At the r2SCAN level, a neutral H interstitial in MgIr2In (P4/mmm) (32-atom cell, from the pure elements) shows an E_form of -0.15 eV.